compound, symmetry, system, functional, result
Ag3ScAs2O8, C2/m, under 8 GPa, HSE06, computed minimum direct band gap 2.938 eV
SrCoGa, P4/nmm, -, MACE-MPA-0 (machine-learned potential), volume 23.9 Å³ per atom